* NbN (Fm-3m), under a constant hydrostatic tension of 2 GPa, in tension along [111], other stresses relaxed, stress and strain counted from the hydrostatic state: DFT (r2SCAN) (remark: in r2SCAN the structure is unstable, or nearly so, even before it's strained) distance between the Nb-N neighbours that the load stretches most (at 0% tensile strain) 2.210 Å, distance between the Nb-N neighbours that the load stretches most (at 1% tensile strain) 2.212 Å, distance between the Nb-N neighbours that the load stretches most (at 2.5% tensile strain) 2.215 Å, distance between the Nb-N neighbours that the load stretches most (at 5% tensile strain) 2.221 Å, distance between the Nb-N neighbours that the load stretches most (at 7.5% tensile strain) 2.227 Å, distance between the Nb-N neighbours that the load stretches most (at 10% tensile strain) 2.235 Å
* bare NiSi (010) substrate (Pnma axes, b < a, c), Cl atom (bonded to Si) of intact adsorbed SiMe2Cl2, coverage 0.89 per nm²: r2SCAN+rVV10 (remark: the thin slab distorts; the surface is metastable, as it has a lower form; at best metastable, as a reacted form is lower) bond length Cl-Si 2.06 Å, height above the adsorbate-free surface's top heavy atom 2.8 Å
* amorphous oxide with a metal composition of In:Ga:Zn = 2:3:1, Zn atom (bonded to 4 O; 2.96 Å from the defect) at an O vacancy (charge +2; the missing O was bonded to 1 In and 2 Ga; nearest metals Ga at 2.2 Å, In at 2.2 Å, Ga at 2.8 Å, Zn at 3.0 Å and In at 3.1 Å): LAK on r2SCAN geometries (remark: such values missed their lab check; a learned potential made the glass) quadrupole coupling C_Q of ⁶⁷Zn -11.2 MHz
* Hf(NEtMe)4 adsorbed on bare hexagonal La2O3(0001), coverage 0.83 per nm², intact: HSE06-D3//r2SCAN+rVV10 (remark: not checked against measurements) adsorption energy (negative if bound) -3.25 eV